Calculated properties

H_i defect in amorphous In-Mg oxide, cation ratio In:Mg = 5:1, 145-atom supercell, sample 6 by r2SCAN + transition-state theory (remark: a learned potential made the glass; the activation energy is too high, to judge by measurements on In-Ga-Zn oxides) → activation energy of the defect's diffusivity (charge +1, 100 to 400 °C) 1.54 eV, log10 of the diffusivity's Arrhenius prefactor in cm²/s (charge +1, 100 to 400 °C) -1.5
wurtzite aluminum nitride, Co replacing Al, charge -1, spin 3/2, about C3v symmetry, nucleus: N with 3 Al at 1.84 Å and 1 Co at 2.03 Å, 2.03 Å from the atom with the most spin by DD-PBE0 on HSE06 geometries → isotropic ¹⁴N hyperfine coupling a 3.67 MHz, axial ¹⁴N hyperfine coupling b (A∥ = a + 2b) 0.79 MHz, quadrupole coupling eQVzz/h of ¹⁴N 0.27 MHz, net spin on the atom (in its Voronoi cell) 0.058 electrons
tellurobismuthite (bismuth telluride), Er replacing Bi by HSE06 → distance from the Er atom to its nearest neighbour, Te (charge 0) 3.09 Å, displacement of the Er atom from the lattice site (charge 0) 0.17 Å
metathesis reaction HfH2F2 + BH3 → HfH3F + BH2F in the gas phase by collision-limit rate theory on PBE0-D3(BJ)//ωB97X-D3(BJ) (remark: not checked against measurements; no saddle was found, and the real rate may be far lower; the pair may be trapped as a complex) → log10 of an upper bound on the rate constant in cm³ molecule⁻¹ s⁻¹ (100 °C, high-pressure limit) -21.7, log10 of an upper bound on the rate constant in cm³ molecule⁻¹ s⁻¹ (200 °C, high-pressure limit) -18.9, log10 of an upper bound on the rate constant in cm³ molecule⁻¹ s⁻¹ (300 °C, high-pressure limit) -17.2, log10 of an upper bound on the rate constant in cm³ molecule⁻¹ s⁻¹ (400 °C, high-pressure limit) -15.9
AlSb (110) surface, otherwise clean, reaction H* + H* → H2(g) (recombinative desorption) at two top atoms that face each other across a trough (Al-H and Sb-H), A = 1.61 nm² per surface cell by rev-vdW-DF2//r2SCAN+rVV10 (remark: not checked against measurements) → reaction energy (to the separated products) -0.35 eV, reaction energy (to the adsorbed products, before desorption) -0.41 eV, desorption energy of the gaseous product 0.05 eV
amorphous In-Ga-Zn oxide (In:Ga:Zn = 2:3:1), Ga atom (with a share of the trapped electrons; neighbours O at 1.88, 1.90 and 1.95 Å; nearest metal In at 2.63 Å; 1.7 Å from the defect) at an O vacancy (charge 0; the missing O was bonded to 1 In, 2 Ga and 1 Zn; nearest metals In at 1.6 Å, Ga at 1.7 Å, Ga at 2.3 Å, Zn at 2.8 Å and Ga at 3.4 Å) by LAK on r2SCAN geometries (remark: such values missed their lab check; a learned potential made the glass) → quadrupole coupling C_Q of ⁷¹Ga -14.6 MHz, field-gradient asymmetry η 0.39
Rh atom inserted into amorphous MgSiO3, total charge -1, EF halfway between the band edges, sample mean over cells with the metal at each cell's lowest-energy site by DD-PBE0 on r2SCAN geometries (remark: not checked against measurements; a learned potential made the glass) → solution energy (against a free Rh atom) 0.14 eV
Si(100)-(2×1):Cl with Cl–Si–Si–Cl dimers, C atom (in C4H11O3P; bonded to 2 H and 2 C; C-C 1.52 to 1.53 Å) of reacted BuPO3H2 (bonded to the surface, from which Cl came loose), at a coverage of 0.42/nm² by r2SCAN on r2SCAN+rVV10 geometries (remark: other products may be lower) → Bader charge of C (ground state) 0.05 e, Bader charge of C (with the core hole, counting its charge) -1.05 e, adsorbate's gain of Bader electrons with the core hole (which overstates the charge transfer) 0.09
OH-terminated α-cristobalite SiO2(101) with 4.9 single Si-OH groups per nm², band of the antisymmetric C-H stretch of CH3 bonded to N (the highest in wavenumber of 3 such; 3 modes per cell) at the reacting site after the step Hf-O-H* + SiH(NMe2)3 → Hf-O-SiH(NMe2)2* + HNMe2 (earlier: HfCl4 binds at O-H and loses Cl as HCl, then H2O replaces the grafted group's Cl with OH, releasing HCl (three times)), in-plane cell area of 1.6 nm² by PBEsol (remark: not checked against measurements; the product may have lower forms) → infrared intensity (per cell, field normal to the surface) 2.5 km/mol
silicon carbide (SiC) (F-43m), N_C at the C core of the 90° Shockley partial dislocation, Burgers vector 1/6⟨112⟩, line along ⟨110⟩, glide plane (111), core structure: glide set, with the double-period reconstruction, one defect per 12.3 Å of line by r2SCAN → distance from N to its nearest atom (at the core, charge +1) 1.82 Å, Löwdin charge of N (at the core, charge +1) -0.88 e, distance of its best site from the core's centre (charge +1) 3.1 Å, excess Voronoi volume of its best site in the clean core (charge +1) -8.1 %
amorphous Ga-Zn oxide (Ga:Zn = 2:1), Zn atom (bonded to 4 O; 3.88 Å from the defect) at an O vacancy with one H 2.5 Å away (charge -1; as H on metal; the missing O was bonded to 2 Ga and 2 Zn; the metals nearest to the vacant site are Zn at 1.6 Å, Ga at 2.1 Å, Ga at 2.2 Å, Zn at 2.4 Å and Ga at 3.6 Å) by r2SCAN (remark: not checked against measurements; a learned potential made the glass; metals trap two of the electrons; without the cell's charged background, about 0.2 eV higher per unit of positive charge; with the core hole its sign may differ) → initial-state Zn 1s binding-energy shift (relative to its element's mean in the defect-free film) -0.45 eV, initial-state Zn 1s binding-energy shift (relative to the same atom without the defect) 0.09 eV
antiferrodistortive strontium titanate, Hg replacing Ti, net magnetization 1 μB (q = +1), 0 μB (q = 0), metastable geometry for q = +1 by DD-r2SCAN (remark: one charge is never the lowest (negative U); depends on the cell's size; may include a distortion of the host itself) → transition level above valence band (+1/0) 1.29 eV, transition level below conduction band (+1/0) 2.46 eV
wurtzite-phase Al0.67Sc0.33N(0001) layer between two tungsten (110) contacts held at the same potential, 8 cation planes thick, ordered alloy with zigzag chains of the rarer cation, bcc W strained to fit the film, abrupt single-domain model, with 1/3 N added for each outermost cation at its top interface, polarized toward the top interface by r2SCAN+rVV10 (remark: not checked against measurements; includes any change in the interface's reconstruction) → energy change from the stoichiometric interface (relative to N2 at 0 K, uncorrected) -2.30 eV per N added
CHCHCHCHC adsorbed on the Al/Cu-terminated (101) surface of θ-CuAl2 by rev-vdW-DF2 (remark: this method missed its lab check) → formation energy (against CH4(g) and H2(g)) 6.37 eV
gaseous Sb(OMe)3, name: trimethoxoantimony by G0W0@ωB97X-D3(BJ)//ωB97X-D3(BJ) (remark: not checked against measurements) → binding energy of occupied level 8 (counted from the highest, with levels of like energy grouped) 14.8 eV, binding energy of occupied level 9 (counted from the highest, with levels of like energy grouped) 15.0 eV, binding energy of occupied level 10 (counted from the highest, with levels of like energy grouped) 15.2 eV, binding energy of occupied level 11 (counted from the highest, with levels of like energy grouped) 15.4 eV, binding energy of occupied level 12 (counted from the highest, with levels of like energy grouped) 15.8 eV, binding energy of occupied level 13 (counted from the highest, with levels of like energy grouped) 16.0 eV
gaseous GeHFCl2, name: dichlorofluorogermane by binary-encounter-Bethe (BEB) theory on G0W0 levels//ωB97X-D3(BJ) (remark: not checked against measurements) → electron energy at the peak of the ionization cross section 76 eV
the gas-phase protolysis Pt(MeCp)(CH3)3 + PH3 → Pt(MeCp)(CH3)2(PH2) + CH4 by r2SCAN-D4//ωB97X-D3(BJ) (remark: the same calculation in ωB97M-V missed its lab check on transition metals' reaction enthalpies) → reaction enthalpy at 298 K -91.6 kJ/mol
the reaction CHCHCCHCCH* → CHCHCCHCC* + H* on Ir(100) by harmonic transition-state theory on rev-vdW-DF2 (remark: this method missed its lab check on barriers) → log10 of the forward rate constant in s⁻¹ (200 °C) 4.5, log10 of the forward rate constant in s⁻¹ (300 °C) 6.1, log10 of the forward rate constant in s⁻¹ (400 °C) 7.2, log10 of the backward rate constant in s⁻¹ (300 °C, per site at unit coverages) 6.3
freestanding (010)-oriented ZrO2 thin film 6 cation layers thick, cut from the ferroelectric orthorhombic Pca2_1 phase, c-axis polarization, clean 2×1 cell, 1 substitutional La on Zr and 1 interstitial H per 54 Å² cell, dopants in the second layer of cations by one-shot HSE06 on r2SCAN+rVV10 orbitals and geometries (remark: the same calculation in r2SCAN+rVV10 missed its lab check; the doped film is only metastable with the dopants in the middle) → segregation energy from the film's middle (negative if favorable) -0.688 eV per La
subsurface interstitial N under the Si-terminated PtSi(011) surface, axes b < a < c, 1.3 N atoms/nm², most stable site 2.37 to 4.73 Å deep by BEEF-vdW on rescaled rev-vdW-DF2 geometries (remark: the same calculation in rev-vdW-DF2 missed its lab check on pure metals; reference state: metastable, as a structure with a displaced host atom lies lower) → energy relative to N on the surface 0.20 eV
cubic diamond (carbon), H interstitial neighboring a substitutional Be atom, charge -1, atom: C with 1 H at 1.12 Å, 3 C at 1.52 to 1.53 Å and 1 Be at 1.87 Å, 1.1 Å from the defect by PBEsol ΔSCF on r2SCAN geometries (remark: such values missed their lab check; one k-point can split like atoms by about 0.3 eV; it made C-H's shift too negative) → core-level C 1s binding-energy shift (relative to the perfect crystal) -1.33 eV
fluorinated monoclinic HfO2(001), with 7.6 bridging F per nm², Hf atom (bonded to 3 N and 5 C, and to O and F of the surface) of intact adsorbed HfCp(NMe2)3, coverage 0.95 per nm² by HSE06 ΔSCF on r2SCAN+rVV10 geometries (remark: its lab check passed, but had no case like this; one of several forms of this termination; the surface is metastable, as it has a lower form; less sure for a transition metal in a compound) → core-level Hf 4f7/2 binding-energy shift (relative to the substrate's own line) -0.53 eV
2×1 Si0.5Ge0.5(001) with an adlayer of hydrogen everywhere but the reacting site, band of the umbrella of GeH3 bonded to Si (2 modes per cell) at the reacting site after the step Ge2H6(g) → GeH3* + GeH3* (at the two atoms of one dimer (bare Si and bare Si)), in-plane cell area of 2.5 nm² by r2SCAN+rVV10 (remark: not checked against measurements; the product may have lower forms) → infrared intensity (per cell, field normal to the surface) 160 km/mol
rhodium silicide (RhSi) (Pnma), Co diffusion via vacancies, replacing rhodium, paired with a rhodium vacancy, b the shortest and c the longest axis by optB86b-vdW on r2SCAN geometries (remark: not checked against measurements; an upper bound; activation energies built on it missed their lab check) → migration barrier (along [010]) 2.84 eV, upper bound on the migration barrier (within the (001) plane) 2.84 eV, upper bound on the migration barrier (in all three dimensions) 2.98 eV, top of the highest hop in which the guest moves (above the lowest guest-vacancy pair) 2.89 eV